Computed values

r2SCAN+rVV10 run on dried a-SiO2 with strained, exposed Si atoms and 1.4 free OH groups per nm², Hf atom (bonded to 10 C and 2 Cl, and to O of the surface) of intact adsorbed HfCp2Cl2, coverage = 0.69/nm2 (remark: one small patch, and a learned potential made the glass; the surface is metastable, as it has a lower form) finished: shortest Hf–C bond length = 2.47 angstrom, maximum Hf–C bond length = 2.54 angstrom, shortest Hf–Cl bond length = 2.65 angstrom, maximum Hf–Cl bond length = 2.69 angstrom, adsorbate–substrate bond distance d(Hf–O) = 2.14 angstrom, vertical offset Δz from the highest non-H atom of the pre-adsorption surface = 1.7 angstrom